DFT results

Task: estimate the DD-PBE0 on HSE06 geometries result for Cl substituting for C adjacent to Ti substituting for Si in 4H-carborundum (4H polytype, charge +1, spin 1, on the quasi-cubic site of C and the quasi-cubic site of Si, about Cs symmetry, nucleus: C with 4 Si at 1.87 to 1.89 Å, 5.98 Å from the atom with the most spin) (remark: the ground state is unsure).
Answer: isotropic ¹³C hyperfine coupling a 14.2 MHz, axial ¹³C hyperfine coupling b (A∥ = a + 2b) 0.68 MHz and net spin on the atom (in its Voronoi cell) 0.026 electrons

Q: What does DD-PBE0 on HSE06 geometries give for substitutional vanadium in carbon (C) (Fd$\bar{3}$m, no. 227) (charge -1, spin 1, about Td symmetry, nucleus: C with 4 C at 1.54 to 1.56 Å, 2.95 Å from the atom with the most spin, mean of 12 alike)?
A: The isotropic ¹³C hyperfine coupling a is 0.18 MHz, the axial ¹³C hyperfine coupling b (A∥ = a + 2b) is 0.73 MHz and the net spin on the atom (in its Voronoi cell) is 0.002 electrons.